## bare Mo(110), surface Mo atom (bonded to H and 10 Mo, and to C and Si of the adsorbate; 0.1 Å above the adsorbate-free surface's top heavy atom; one of 2 alike) beside the adsorbed product of the step SiMe3(NMe2) → SiMe3* + NMe2*, coverage 0.89 per nm²
RPBE ΔSCF on r2SCAN+rVV10 geometries results
remark: its lab check passed, but had no case like this; the product may have lower forms
core-level Mo 3d5/2 binding energy (from the Fermi level, calibrated to one measured line): 227.80 eV
core-level Mo 3d5/2 binding-energy shift (relative to the substrate's own line): -0.10 eV